Calculated properties

Formula	Method	Work of separation [J/m²]	Shortest distance across [Å]	Contact potential [eV]
YGe(010) on top of PdCu₃(111)	r2SCAN+rVV10	2.83	2.41	-0.52